compound, symmetry, system, theory, result
TaW7, #229, -, r²SCAN, atomic volume 16.1 A^3/atom
Mo5B6, #65, -, r²SCAN, elongation of the equilibrium morphology 1.07; flatness of the equilibrium crystal shape 1.09; area-averaged γ of the equilibrium crystal shape (ECS) 2.36 J/m2; formation energy at a particle size of 5 nm -0.270 eV atom⁻¹; Wulff shape sphericity Ψ 0.90
LaB2C2, #127, (201) surface, r²SCAN, WF 2.58 eV
Ti2GaAl, #123, (111) surface, r²SCAN, WF 4.33 eV
LiCePd2As2, #164, -, r²SCAN, proportion of the equilibrium crystal habit covered by {0001} faces 9.2 %
Zr4ZnGa10Al, #99, -, GGA-PBEsol, calculated band gap Eg 0.00 eV
Ni13In9, #12, -, r²SCAN, D_calc 9.35 g/cc; decomposition energy (negative if stable) 56 meV atom⁻¹; E_coh 3.86 eV atom⁻¹; Fermi-level density of states 0.52 per eV per atom
monoclinic CoGe, -, "(31-1) surface, nonmagnetic calculation", r²SCAN, WF 4.66 eV
MgB12C2, #74, -, "the study of doping limits (r2SCAN, against HSE06's band edges)", CBM energy minus n-type Fermi-level pinning energy 0.59 eV; p-type Fermi-level pinning energy above the valence-band maximum -0.01 eV
Sc3HgN, #221, -, r2SCAN+rVV10, magnetic moment per atom 0.00 Bohr magnetons per atom
YNiAl2, #63, -, r²SCAN, atomic volume 17.7 A^3/atom
Na2UO2(BO3), #63, -, HSE, calculated Eg^dir 3.57 eV; calculated band-gap energy (incl. SOC) 3.35 eV; D_calc 5.37 g/cc; decomposition energy (negative if stable) -14 meV atom⁻¹